gaseous SePh2⁺, doublet, cation of: diphenylselenium by ωB97X-D3(BJ) -> Se–C distance (center to ligand) 1.861 Å, C–Se–C angle 104 deg